{"formula": "GaAlIn2Sc8", "sg": "Imm2, #44", "case": "+4.5% biaxial strain in the (100) plane, other dimensions held", "xc": "GGA-PBEsol", "electronic DOS in a window of about ±0.4 eV centered on the Fermi energy [states/eV per atom]": 1.197, "elastic strain energy [meV/atom]": 40.15, "mean biaxial stress (tension positive) [GPa]": 5.969}
{"formula": "Pb3Co8Mn4Si", "sg": "R-3m, #166", "xc": "GGA-PBEsol", "electronic DOS in a window of about ±0.4 eV centered on the Fermi energy [states/eV per atom]": 0.488, "electron spin polarization in an energy window around EF [%]": 36.42, "largest local magnetic moment (spin contribution) [μB]": 3.251}